According to SG4, a copper atom occupying a magnesium lattice site (site 1 of 5) in Mg15 Y1 (No. 187) (1/45 substitution) has a D(E) averaged from about 0.4 eV below to about 0.4 eV above EF of 0.475 states/eV per atom. According to r2SCAN+rVV10, NiGaSn2O6 (R3) has a theoretical Eg of 0.00 eV.